When a loss peak (mostly the O-H stretch of hydrogen-bonded OH bonded to Si) in the infrared difference spectrum (after less before, reacting groups only, field normal to the surface, 20 cm-1 line width) of the step O-Hf(C5H5)(NMe2)2* → O-HfH(C5H5)(NMe2)* + MeN=CH2 (earlier: HfCp(NMe2)3 binds at O-H and loses NMe2 as HNMe2) on (101) surface of α-cristobalite SiO2 with 4.9 Q³ silanols/nm² (1.6 nm² cell) is calculated with r2SCAN+rVV10 (remark: not checked against measurements; the product may have lower forms), the IR int. loss (normalized per cell, height-matched single line) is 860 km/mol.